| Formula | Space group | Case | Theory | off-center displacement of Y (charge state +1) [Å] |
|---|---|---|---|---|
| HZO (HfZrO$_4$) | P2$_1$ | $\mathrm{Y_{Zr}}$, alloy with ordered site occupancies | HSE06 hybrid DFT | 0.08 |